{"compound": "Zr6ZnBi", "space_group": "Pm-3, #200", "method": "DFT (r2SCAN)", "net spin moment [μB per atom]": 0.15}
{"compound": "Cs2ZnBr4", "space_group": "Pnma", "method": "r2SCAN+rVV10", "bulk modulus B [GPa]": 15}